DFT results

Formula, Space group, Case, Functional, Remark, True stress at 27.5% tensile strain [GPa], True stress at 30% tensile strain [GPa]
GaAs, F-43m, "under a constant hydrostatic pressure of 8 GPa, in tension along [100], other stresses relaxed, stress and strain counted from the hydrostatic state", RPBE, past the first instability in r2SCAN, 20.3, 19.6